Simulation summary

crystal  space group  theory  remark  result
Pd3Cu  I4/mmm  r2SCAN  -  ⟨v_F⟩ 2.444 10⁵ m/s; direction-averaged Drude plasma frequency 5.060 eV; ħω_p,ab 5.442 eV; ω_p ∥ c 4.191 eV; directionally averaged resistivity–mean free path product 7.675 10⁻¹⁶ Ω m²; ρ_0λ within the basal plane 6.982 10⁻¹⁶ Ω m²
L12 Ti3Al  Pm-3m  r²SCAN-L  doubtful  ⟨v_F⟩ 1.677 10⁵ m/s
MnAl2  P6/mmm  r2SCAN  not the ground state; doubtful  ⟨v_F⟩ 5.062 10⁵ m/s
LaIrZn  P-6m2  LAK  doubtful  ⟨v_F⟩ 3.840 10⁵ m/s